vdW-DF2 gives TaNb3Mo4 (Pmm2) an atomic volume of 18 Å³ per atom.
DFT-r2SCAN predicts that Ag₂SiS₃ (Cmc2₁) has a frequency of the lowest Γ-point optical mode (negative values denote imaginary frequencies) of 24.26 cm⁻¹, a mean electronic dielectric constant ε_∞ of 6.178 and a static refractive index n(0) averaged over directions of 2.486.
DFT-r2SCAN predicts that Ir₃Ga (P4/mmm) has a formation energy from the elements of -0.1 eV atom⁻¹.
DFT-r2SCAN predicts that CaMg₂WO₆ (R3) has an atomic volume of 11 Å³ per atom.